Computed values

With RPBE on r2SCAN geometries, we obtain for Rh on Ta's site in amorphous Ta4N5 (mean over sites) (remark: not checked against measurements; a learned potential made the glass; some hops differ from the host atom's; sites were chosen for an easy hop of the host's atom) a binding energy to a neighbouring Ta vacancy (positive if they attract) of -0.65 eV and an activation energy of the vacancy hop relative to Ta's own (barrier difference less binding) of 0.21 eV.
Calculations on Hf substituting for Ta in amorphous Ta2N (site average) with r²SCAN (remark: not checked against measurements; a learned potential made the glass; some hops don't start from their lowest state; sites were chosen for an easy hop of the host's atom) yield a binding energy to a neighbouring Ta vacancy (positive if they attract) of 0.53 eV, a barrier to hop into a neighbouring Ta vacancy of 0.63 eV and an activation energy of the vacancy hop relative to Ta's own (barrier difference less binding) of -0.61 eV.
Calculations on Si substituting for Ta in amorphous Ta50C25N25 (site average) with RPBE on r2SCAN geometries (remark: not checked against measurements; a learned potential made the glass; some hops don't start from their lowest state; some hops differ from the host atom's; sites were chosen for an easy hop of the host's atom) yield a binding energy to a neighbouring Ta vacancy (positive if they attract) of 0.35 eV and an activation energy of the vacancy hop relative to Ta's own (barrier difference less binding) of -1.41 eV.
Calculations on Ti substituting for Ta in amorphous Ta36Si14N50 (site average) with RPBE on r2SCAN geometries (remark: not checked against measurements; a learned potential made the glass; only 1 site gave a value; sites were chosen for an easy hop of the host's atom) yield a binding energy to a neighbouring Ta vacancy (positive if they attract) of -0.24 eV, a barrier to hop into a neighbouring Ta vacancy of 0.62 eV and an activation energy of the vacancy hop relative to Ta's own (barrier difference less binding) of -0.16 eV.
With r²SCAN, we obtain for Si on Ta's site in amorphous Cu50Ta50 (mean over sites) (remark: not checked against measurements; a learned potential made the glass; only 1 site gave a value; sites were chosen for an easy hop of the host's atom) a binding energy to a neighbouring Ta vacancy (positive if they attract) of -0.35 eV and a barrier to hop into a neighbouring Ta vacancy of 0.53 eV.
With PBEsol on r2SCAN geometries, we obtain for Hf on Ta's site in amorphous Ta36Si14N50 (mean over sites) (remark: not checked against measurements; a learned potential made the glass; only 1 site gave a value; sites were chosen for an easy hop of the host's atom) a binding energy to a neighbouring Ta vacancy (positive if they attract) of 0.51 eV, a barrier to hop into a neighbouring Ta vacancy of 0.48 eV and an activation energy of the vacancy hop relative to Ta's own (barrier difference less binding) of -1.02 eV.
With r²SCAN, we obtain for Cu substituting for Ta in amorphous Ru37Ta37N26 (site average) (remark: not checked against measurements; a learned potential made the glass; some hops don't start from their lowest state; some hops differ from the host atom's; only 2 sites gave a value; sites were chosen for an easy hop of the host's atom) a binding energy to a neighbouring Ta vacancy (positive if they attract) of -0.49 eV and an activation energy of the vacancy hop relative to Ta's own (barrier difference less binding) of -0.69 eV.
With r²SCAN, we obtain for Be substituting for Ta in amorphous Ta2N (site average) (remark: not checked against measurements; a learned potential made the glass; only 2 sites gave a value; sites were chosen for an easy hop of the host's atom) a binding energy to a neighbouring Ta vacancy (positive if they attract) of 0.49 eV and an activation energy of the vacancy hop relative to Ta's own (barrier difference less binding) of -0.52 eV.
With r²SCAN, we obtain for Mg substituting for Ta in amorphous Ru50Ta50 (site average) (remark: not checked against measurements; a learned potential made the glass; only 2 sites gave a value; sites were chosen for an easy hop of the host's atom) a binding energy to a neighbouring Ta vacancy (positive if they attract) of 0.08 eV and a barrier to hop into a neighbouring Ta vacancy of 0.21 eV.
With PBEsol on r2SCAN geometries, we obtain for Ti substituting for Ta in amorphous Cu50Ta50 (site average) (remark: not checked against measurements; a learned potential made the glass; only 2 sites gave a value; sites were chosen for an easy hop of the host's atom) a binding energy to a neighbouring Ta vacancy (positive if they attract) of 0.09 eV and a barrier to hop into a neighbouring Ta vacancy of 0.18 eV.
With RPBE on r2SCAN geometries, we obtain for Ru substituting for Ta in amorphous Ni50Ta50 (site average) (remark: not checked against measurements; a learned potential made the glass; only 2 sites gave a value; sites were chosen for an easy hop of the host's atom) a binding energy to a neighbouring Ta vacancy (positive if they attract) of -0.46 eV and a barrier to hop into a neighbouring Ta vacancy of 0.68 eV.
Calculations on Rh substituting for Ta in amorphous Cu50Ta50 (site average) with PBEsol on r2SCAN geometries (remark: not checked against measurements; a learned potential made the glass; only 2 sites gave a value; sites were chosen for an easy hop of the host's atom) yield a binding energy to a neighbouring Ta vacancy (positive if they attract) of -0.35 eV and a barrier to hop into a neighbouring Ta vacancy of 0.88 eV.
With RPBE on r2SCAN geometries, we obtain for Al substituting for Ta in amorphous TaC (site average) (remark: not checked against measurements; a learned potential made the glass; some hops don't start from their lowest state; only 2 sites gave a value; sites were chosen for an easy hop of the host's atom) a binding energy to a neighbouring Ta vacancy (positive if they attract) of -0.03 eV and an activation energy of the vacancy hop relative to Ta's own (barrier difference less binding) of -1.13 eV.
Calculations on B substituting for Ta in amorphous TaN (site average) with PBEsol on r2SCAN geometries (remark: not checked against measurements; a learned potential made the glass; some hops differ from the host atom's; some hops don't start from their lowest state; sites were chosen for an easy hop of the host's atom) yield a binding energy to a neighbouring Ta vacancy (positive if they attract) of 0.52 eV and an activation energy of the vacancy hop relative to Ta's own (barrier difference less binding) of -0.55 eV.
Calculations on Si on Ta's site in amorphous Ta4N5 (mean over sites) with r²SCAN (remark: not checked against measurements; a learned potential made the glass; some hops differ from the host atom's; sites were chosen for an easy hop of the host's atom) yield a binding energy to a neighbouring Ta vacancy (positive if they attract) of 0.20 eV and an activation energy of the vacancy hop relative to Ta's own (barrier difference less binding) of -0.54 eV.
With r²SCAN, we obtain for Ag substituting for Ta in amorphous Ta2N (site average) (remark: not checked against measurements; a learned potential made the glass; only 1 site gave a value; sites were chosen for an easy hop of the host's atom) a binding energy to a neighbouring Ta vacancy (positive if they attract) of 0.42 eV.
Calculations on Ir on Ta's site in amorphous Ir45Ta55 (mean over sites) with RPBE on r2SCAN geometries (remark: not checked against measurements; a learned potential made the glass; only 2 sites gave a value; sites were chosen for an easy hop of the host's atom) yield a binding energy to a neighbouring Ta vacancy (positive if they attract) of -0.78 eV and a barrier to hop into a neighbouring Ta vacancy of 0.65 eV.
Calculations on Re substituting for Ta in amorphous Ru50Ta50 (site average) with r²SCAN (remark: not checked against measurements; a learned potential made the glass; only 1 site gave a value; sites were chosen for an easy hop of the host's atom) yield a binding energy to a neighbouring Ta vacancy (positive if they attract) of -0.04 eV.
Calculations on Be on Ta's site in amorphous TaN (mean over sites) with PBEsol on r2SCAN geometries (remark: not checked against measurements; a learned potential made the glass; some hops don't start from their lowest state; some hops differ from the host atom's; only 2 sites gave a value; sites were chosen for an easy hop of the host's atom) yield a binding energy to a neighbouring Ta vacancy (positive if they attract) of 0.24 eV and an activation energy of the vacancy hop relative to Ta's own (barrier difference less binding) of -1.07 eV.
With PBEsol on r2SCAN geometries, we obtain for Re substituting for Ta in amorphous Ta36Si14N50 (site average) (remark: not checked against measurements; a learned potential made the glass; only 1 site gave a value; sites were chosen for an easy hop of the host's atom) a binding energy to a neighbouring Ta vacancy (positive if they attract) of -1.02 eV.
With r²SCAN, we obtain for Au on Ta's site in amorphous Cu50Ta50 (mean over sites) (remark: not checked against measurements; a learned potential made the glass; only 2 sites gave a value; sites were chosen for an easy hop of the host's atom) a binding energy to a neighbouring Ta vacancy (positive if they attract) of 0.04 eV and a barrier to hop into a neighbouring Ta vacancy of 0.52 eV.
With PBEsol on r2SCAN geometries, we obtain for Ti substituting for Ta in amorphous Ta2N (site average) (remark: not checked against measurements; a learned potential made the glass; sites were chosen for an easy hop of the host's atom) a binding energy to a neighbouring Ta vacancy (positive if they attract) of 0.15 eV, a barrier to hop into a neighbouring Ta vacancy of 0.76 eV and an activation energy of the vacancy hop relative to Ta's own (barrier difference less binding) of -0.07 eV.
Calculations on Sn on Ta's site in amorphous Ta50C25N25 (mean over sites) with r²SCAN (remark: not checked against measurements; a learned potential made the glass; only 1 site gave a value; sites were chosen for an easy hop of the host's atom) yield a binding energy to a neighbouring Ta vacancy (positive if they attract) of 0.15 eV, a barrier to hop into a neighbouring Ta vacancy of 0.10 eV and an activation energy of the vacancy hop relative to Ta's own (barrier difference less binding) of -1.04 eV.
Calculations on Si substituting for Ta in amorphous TaC (site average) with r²SCAN (remark: not checked against measurements; a learned potential made the glass; some hops differ from the host atom's; only 2 sites gave a value; sites were chosen for an easy hop of the host's atom) yield a binding energy to a neighbouring Ta vacancy (positive if they attract) of 0.52 eV and an activation energy of the vacancy hop relative to Ta's own (barrier difference less binding) of -1.57 eV.
Calculations on Mo substituting for Ta in amorphous Ir45Ta55 (site average) with r²SCAN (remark: not checked against measurements; a learned potential made the glass; only 2 sites gave a value; sites were chosen for an easy hop of the host's atom) yield a binding energy to a neighbouring Ta vacancy (positive if they attract) of -0.49 eV and a barrier to hop into a neighbouring Ta vacancy of 0.93 eV.
With r²SCAN, we obtain for W substituting for Ta in amorphous Ta4N (site average) (remark: not checked against measurements; a learned potential made the glass; some hops differ from the host atom's; sites were chosen for an easy hop of the host's atom) a binding energy to a neighbouring Ta vacancy (positive if they attract) of -0.18 eV and an activation energy of the vacancy hop relative to Ta's own (barrier difference less binding) of 0.68 eV.
With r²SCAN, we obtain for Cu substituting for Ta in amorphous Ta39Al14N47 (site average) (remark: not checked against measurements; a learned potential made the glass; some hops differ from the host atom's; sites were chosen for an easy hop of the host's atom) a binding energy to a neighbouring Ta vacancy (positive if they attract) of -0.71 eV and an activation energy of the vacancy hop relative to Ta's own (barrier difference less binding) of -0.43 eV.
With r²SCAN, we obtain for Ir on Ta's site in amorphous Ta50Si20N30 (mean over sites) (remark: not checked against measurements; a learned potential made the glass; sites were chosen for an easy hop of the host's atom) a binding energy to a neighbouring Ta vacancy (positive if they attract) of 0.11 eV, a barrier to hop into a neighbouring Ta vacancy of 1.09 eV and an activation energy of the vacancy hop relative to Ta's own (barrier difference less binding) of -0.79 eV.
Calculations on Au substituting for Ta in amorphous Ru50Ta50 (site average) with r²SCAN (remark: not checked against measurements; a learned potential made the glass; only 2 sites gave a value; sites were chosen for an easy hop of the host's atom) yield a binding energy to a neighbouring Ta vacancy (positive if they attract) of 0.11 eV and a barrier to hop into a neighbouring Ta vacancy of 0.79 eV.
With r²SCAN, we obtain for Al substituting for Ta in amorphous Ta50N32O18 (site average) (remark: not checked against measurements; a learned potential made the glass; some hops don't start from their lowest state; sites were chosen for an easy hop of the host's atom) a binding energy to a neighbouring Ta vacancy (positive if they attract) of 0.41 eV.
With r²SCAN, we obtain for Ti substituting for Ta in amorphous Ta4N5 (site average) (remark: not checked against measurements; a learned potential made the glass; some hops don't start from their lowest state; sites were chosen for an easy hop of the host's atom) a binding energy to a neighbouring Ta vacancy (positive if they attract) of -0.19 eV, a barrier to hop into a neighbouring Ta vacancy of 0.75 eV and an activation energy of the vacancy hop relative to Ta's own (barrier difference less binding) of -0.20 eV.
With r²SCAN, we obtain for Al substituting for Ta in amorphous TaN (site average) (remark: not checked against measurements; a learned potential made the glass; some hops don't start from their lowest state; sites were chosen for an easy hop of the host's atom) a binding energy to a neighbouring Ta vacancy (positive if they attract) of 0.21 eV and an activation energy of the vacancy hop relative to Ta's own (barrier difference less binding) of -1.57 eV.